MoFe42Si13As2 (I4mm) was studied in r2SCAN, where its calculated bandgap equals 0.00 eV.
NaMg2Ta3Re2 (P4/mmm, #123) was studied in r2SCAN, where its bulk modulus B equals 63 GPa.
Within PBEsol, the (110) surface plane of Ti3VCo2O (Fd-3m, #227) is found to have a surface energy γ of 2.69 J/m².
Hg3ZnTe4 (P-43m, #215) was studied in HSE06, where its calculated bandgap equals 0.49 eV.
Y5Rh4 (Pnma, #62) was studied in r2SCAN, where its total magnetic moment per atom equals 0.00 μB per atom.
Within PBEsol, the (01-1) surface plane of Ni(NO3)2 (P-1, #2) is found to have a surface energy γ of 0.12 J/m².
A neutral vacant oxygen site in Mn3(PO4)2 (P2_1/c, #14) was studied in r2SCAN+U, where its change in net spin moment caused by a single vacancy equals 0.00 μ_B.
Within PBE0, Lu8YAl7O24 (P-1, #2) is found to have a formation energy from the elements of -3.42 eV/atom.
Mo3CP (Cmcm) was studied in r2SCAN, where its average volume per atom equals 12.8 Å³ per atom.
Within the study of adsorption in HSE06 (starting from r2SCAN's structures), the (100) surface plane of ZnAl2SiAs4 (I-4, #82) (slab: large) is found to have a CO adsorption energy (HSE06) of -0.53 eV.
A neutral vacant germanium site in Be2CdGe5As2Te2 (P-4m2, #115) (Ge-rich) was studied in r2SCAN+rVV10, where its E_form equals 2.66 eV.
Within r2SCAN, the (0001) surface plane of KLiMg11O10F4 (P-3m1, #164) is found to have a surface energy γ of 0.43 J/m².
Zr6CN (P-31c) was studied in r2SCAN, where its modulus of rigidity (G) equals 59 GPa and its Young's modulus of elasticity equals 153 GPa.
The (010) surface plane of SiBCP (Pmm2, #25) was studied in r2SCAN+rVV10, where its surface energy γ equals 1.85 J/m².
Within r2SCANh, Li4AuTa7O22 (R-3, #148) is found to have a calculated bandgap of 3.05 eV.
Nd6Ge2RuS14 (P3, #143) was studied in r2SCAN, where its average volume per atom equals 22.5 Å³ per atom.